First-principles data

Compound, Case, Functional, Remark, "avg. cation Bader charge, cation plane no. 1 [e]", "avg. cation Bader charge, cation plane no. 2 [e]", "avg. cation Bader charge, cation plane no. 3 [e]", "avg. cation Bader charge, cation plane no. 4 [e]", "avg. cation Bader charge, cation plane no. 5 [e]", "avg. cation Bader charge, cation plane no. 6 [e]"
a shorted capacitor of tetragonal (P4mm) BaTiO3 (001) between Pt(001) electrodes, "17 cation planes thick, ending in TiO2, fcc Pt strained to fit the film, abrupt single-domain model, with Sn in place of all the outermost cations at its top interface, polarized toward the top interface, reached by spontaneous reversal from the opposite polarity, planes counted from the interface that the polarization points away from", r2SCAN+rVV10, not checked against measurements, 2.19, 1.57, 2.28, 1.57, 2.28, 1.57